Simulation summary

Q: What does TASK on r2SCAN geometries give for SiGe (space group F-43m) doped with 7.3×10²⁰ cm⁻³ In occupying 3.12% of the Si sublattice (ordered alloy, periodic array of neutral dopants, at the undoped r2SCAN lattice, no spin-orbit coupling) (remark: not checked against measurements)?
A: The shift on doping of the lowest level into which the valence band edge splits is -0.878 eV, the spectral weight of the lowest level into which the valence band edge splits is 9 %, the shift on doping of the second-lowest level into which the valence band edge splits is 0.177 eV and the spectral weight of the second-lowest level into which the valence band edge splits is 89 %.

Q: What does DFT-r2SCAN give for F-43m 3C-SiC with Bi impurities filling 6.25% of the C sites (N_Bi = 3.0×10²¹ cm⁻³) (periodic array of neutral dopants, at the undoped r2SCAN lattice, no spin-orbit coupling) (remark: not checked against measurements; the valence band edge is ill-defined)?
A: The shift on doping of the lowest level into which the valence band edge splits is -0.732 eV, the spectral weight of the lowest level into which the valence band edge splits is 48 %, the shift on doping of the second-lowest level into which the valence band edge splits is 0.847 eV and the spectral weight of the second-lowest level into which the valence band edge splits is 46 %.

Q: What does DFT-r2SCAN give for P63mc 4H-SiC with 6.25% Sb occupancy of the C sublattice (3.0×10²¹ cm⁻³) (periodic array of neutral dopants, site beside 4 Si (hexagonal), at the undoped r2SCAN lattice, site symmetry 3m, no spin-orbit coupling) (remark: not checked against measurements; another form is close in energy, and other methods may prefer it; the valence band edge is ill-defined)?
A: The shift on doping of the lowest level into which the valence band edge splits (majority spin) is -0.390 eV, the spectral weight of the lowest level into which the valence band edge splits (majority spin) is 65 %, the shift on doping of the second-lowest level into which the valence band edge splits (majority spin) is 1.776 eV and the spectral weight of the second-lowest level into which the valence band edge splits (majority spin) is 24 %.

Task: estimate the DFT-r2SCAN result for Si (Fd-3m) with In on 3.12% of the Si sites (1.5×10²¹ cm⁻³) (periodic array of neutral dopants, at the undoped r2SCAN lattice, no spin-orbit coupling) (remark: not checked against measurements).
Answer: shift on doping of the lowest level into which the valence band edge splits -0.830 eV, spectral weight of the lowest level into which the valence band edge splits 15 %, shift on doping of the second-lowest level into which the valence band edge splits 0.305 eV and spectral weight of the second-lowest level into which the valence band edge splits 82 %

Q: What does DFT-r2SCAN give for Sb-doped 3C-SiC (F-43m, 7.6×10²⁰ cm⁻³, 1.56% of C sites substituted) (periodic array of neutral dopants, at the undoped r2SCAN lattice, no spin-orbit coupling) (remark: not checked against measurements; the valence band edge is ill-defined)?
A: The shift on doping of the lowest level into which the valence band edge splits is -0.188 eV, the spectral weight of the lowest level into which the valence band edge splits is 57 %, the shift on doping of the second-lowest level into which the valence band edge splits is 0.333 eV and the spectral weight of the second-lowest level into which the valence band edge splits is 40 %.

Q: What does TASK on r2SCAN geometries give for In$_{2}$O$_{3}$ in the Ia-3 structure with 3.12% substitution of In by Al (9.5×10²⁰ cm⁻³) (periodic array of neutral dopants, site beside 6 O, at the undoped r2SCAN lattice, site symmetry -3, no spin-orbit coupling) (remark: not checked against measurements; another form is close in energy, and other methods may prefer it)?
A: The shift on doping of the lowest level into which the valence band edge splits is -0.243 eV, the spectral weight of the lowest level into which the valence band edge splits is 7 %, the shift on doping of the second-lowest level into which the valence band edge splits is 0.035 eV and the spectral weight of the second-lowest level into which the valence band edge splits is 88 %.

Q: What does LAK on r2SCAN geometries give for 3C-SiC (F-43m) with Sb on 3.7% of the C sites (1.8×10²¹ cm⁻³) (periodic array of neutral dopants, at the undoped r2SCAN lattice, no spin-orbit coupling) (remark: not checked against measurements; the valence band edge is ill-defined)?
A: The shift on doping of the lowest level into which the valence band edge splits is -0.331 eV, the spectral weight of the lowest level into which the valence band edge splits is 60 %, the shift on doping of the second-lowest level into which the valence band edge splits is 0.776 eV and the spectral weight of the second-lowest level into which the valence band edge splits is 35 %.

Task: estimate the TASK on r2SCAN geometries result for bulk SnO$_{2}$ (P42/mnm) in which P substitutes for 6.25 mol% of the Sn (dopant density 1.7×10²¹ cm⁻³) (periodic array of neutral dopants, at the undoped r2SCAN lattice, no spin-orbit coupling) (remark: not checked against measurements).
Answer: shift on doping of the lowest level into which the valence band edge splits -0.358 eV, spectral weight of the lowest level into which the valence band edge splits 9 %, shift on doping of the second-lowest level into which the valence band edge splits 0.158 eV and spectral weight of the second-lowest level into which the valence band edge splits 85 %

Task: estimate the TASK on r2SCAN geometries result for GaAs (space group F-43m) doped with 8.1×10²⁰ cm⁻³ Cd occupying 3.7% of the Ga sublattice (periodic array of neutral dopants, at the undoped r2SCAN lattice, no spin-orbit coupling) (remark: not checked against measurements).
Answer: shift on doping of the lowest level into which the valence band edge splits -0.547 eV, spectral weight of the lowest level into which the valence band edge splits 11 %, shift on doping of the second-lowest level into which the valence band edge splits 0.163 eV and spectral weight of the second-lowest level into which the valence band edge splits 88 %

Q: What does DFT-r2SCAN give for B-doped 3C-SiC (F-43m, 4.5×10²⁰ cm⁻³, 0.926% of C sites substituted) (periodic array of neutral dopants, at the undoped r2SCAN lattice, no spin-orbit coupling) (remark: not checked against measurements; its carriers are neither clearly free nor bound; the valence band edge is ill-defined)?
A: The shift on doping of the lowest level into which the valence band edge splits (minority spin) is -0.130 eV, the spectral weight of the lowest level into which the valence band edge splits (minority spin) is 48 %, the shift on doping of the second-lowest level into which the valence band edge splits (minority spin) is 0.216 eV and the spectral weight of the second-lowest level into which the valence band edge splits (minority spin) is 50 %.

Q: What does DFT-r2SCAN give for 4H-SiC (P63mc) with Te on 2.78% of the C sites (1.3×10²¹ cm⁻³) (periodic array of neutral dopants, site beside 4 Si (hexagonal), at the undoped r2SCAN lattice, site symmetry m, no spin-orbit coupling) (remark: not checked against measurements; another form is close in energy, and other methods may prefer it; the valence band edge is ill-defined)?
A: The shift on doping of the lowest level into which the valence band edge splits is -0.388 eV, the spectral weight of the lowest level into which the valence band edge splits is 14 %, the shift on doping of the second-lowest level into which the valence band edge splits is -0.305 eV, the spectral weight of the second-lowest level into which the valence band edge splits is 26 %, the shift on doping of the third-lowest level into which the valence band edge splits is 0.196 eV and the spectral weight of the third-lowest level into which the valence band edge splits is 34 %.

Task: estimate the HSE06 on r2SCAN geometries result for c-Si (Fd-3m) containing 1.5×10²¹ Tl atoms per cm³ on lattice sites (3.12 at.%) (periodic array of neutral dopants, at the undoped r2SCAN lattice, no spin-orbit coupling) (remark: not checked against measurements).
Answer: shift on doping of the lowest level into which the valence band edge splits -0.824 eV, spectral weight of the lowest level into which the valence band edge splits 19 %, shift on doping of the second-lowest level into which the valence band edge splits 0.380 eV and spectral weight of the second-lowest level into which the valence band edge splits 77 %

Task: estimate the HSE06 on r2SCAN geometries result for F-43m 3C-SiC with Ga impurities filling 3.12% of the C sites (N_Ga = 1.5×10²¹ cm⁻³) (periodic array of neutral dopants, at the undoped r2SCAN lattice, no spin-orbit coupling) (remark: not checked against measurements; the valence band edge is ill-defined).
Answer: shift on doping of the lowest level into which the valence band edge splits (majority spin) -0.318 eV, spectral weight of the lowest level into which the valence band edge splits (majority spin) 71 %, shift on doping of the second-lowest level into which the valence band edge splits (majority spin) 1.076 eV and spectral weight of the second-lowest level into which the valence band edge splits (majority spin) 26 %

Q: What does TASK on r2SCAN geometries give for GaN (P63mc) with Zn on 6.25% of the Ga sites (2.7×10²¹ cm⁻³) (periodic array of neutral dopants, at the undoped r2SCAN lattice, no spin-orbit coupling) (remark: not checked against measurements)?
A: The shift on doping of the lowest level into which the valence band edge splits (minority spin) is -0.257 eV, the spectral weight of the lowest level into which the valence band edge splits (minority spin) is 31 %, the shift on doping of the second-lowest level into which the valence band edge splits (minority spin) is 0.377 eV and the spectral weight of the second-lowest level into which the valence band edge splits (minority spin) is 66 %.

Q: What does LAK on r2SCAN geometries give for F-43m 3C-SiC with N impurities filling 3.7% of the Si sites (N_N = 1.8×10²¹ cm⁻³) (periodic array of neutral dopants, at the undoped r2SCAN lattice, site symmetry 3m, no spin-orbit coupling) (remark: not checked against measurements; the valence band edge is ill-defined)?
A: The shift on doping of the lowest level into which the valence band edge splits (minority spin) is -0.398 eV, the spectral weight of the lowest level into which the valence band edge splits (minority spin) is 14 %, the shift on doping of the second-lowest level into which the valence band edge splits (minority spin) is -0.008 eV, the spectral weight of the second-lowest level into which the valence band edge splits (minority spin) is 64 %, the shift on doping of the third-lowest level into which the valence band edge splits (minority spin) is 0.726 eV and the spectral weight of the third-lowest level into which the valence band edge splits (minority spin) is 17 %.

Q: What does LAK on r2SCAN geometries give for F-43m 3C-SiC with Te impurities filling 6.25% of the C sites (N_Te = 3.0×10²¹ cm⁻³) (periodic array of neutral dopants, at the undoped r2SCAN lattice, no spin-orbit coupling) (remark: not checked against measurements)?
A: The shift on doping of the lowest level into which the valence band edge splits is -0.949 eV, the spectral weight of the lowest level into which the valence band edge splits is 20 %, the shift on doping of the second-lowest level into which the valence band edge splits is 0.211 eV and the spectral weight of the second-lowest level into which the valence band edge splits is 76 %.